Calculated properties

At the r2SCAN meta-GGA level, TaRhPdAg [Pmmm, #47] shows a ΔH$_{f}$ of -0.11 eV/atom. At the GGA-PBEsol level, AgBiOTe [P4/nmm, #129] shows a bulk elastic modulus of 76 GPa. At the DFT-LDA level, NiP [Cmcm, #63] shows a near-Fermi-level density of states (DOS, window half-width ≈ 0.2 eV) of 0.440 states/eV per atom and a Fermi-surface average of v$_{F}$ of 5.998 10⁵ m/s. According to GGA-PBEsol, Nb$_{2}$W$_{3}$Mo$_{4}$ [P$\bar{3}$m1, #164] (under biaxial strain of +0.5% in the (0001) plane) has a volume per atom of 15.9 Å^3/atom. According to GGA-PBEsol, TaNb$_{3}$Co$_{4}$Ge$_{4}$ [P$\bar{4}$3m, #215] (remark: doubtful) has a harmonic mean of the directional hole effective masses of 0.595 m0. At the PBEsol0 level, Sn$_{2}$HgZn$_{3}$Te$_{6}$ [P3m1, #156] shows a computed band gap of 1.05 eV. At the PET-MAD-S 1.6 (machine-learned potential) level, NaGaSe$_{2}$ [I$\bar{4}$2d, #122] (remark: without LO-TO splitting) shows a maximum zone-center phonon frequency (no LO-TO splitting) of 251 cm^-1. At the PET-OMat-S (machine-learned potential) level, MoPt$_{3}$ [Pmmn, #59] ((100) biaxial strain, ε$_{∥}$ = +1.6%, ε$_{⊥}$ = 0) shows an elastic strain energy of 13.71 meV/atom and a mean in-plane normal stress in the tension-positive convention of 8.496 GPa.